When H at a vacancy trap on the Ta sublattice of cubic TaC (space group #225) is calculated with r²SCAN (remark: not checked against measurements), the common logarithm of the vacancy content per matrix atom that puts half of the H in H–vacancy complexes at 100 °C is -25.4, the common logarithm of the vacancy content per matrix atom that puts half of the H in H–vacancy complexes at 400 °C is -14.3 and the common logarithm of the vacancy content per matrix atom that puts half of the H in H–vacancy complexes at 800 °C is -9.2.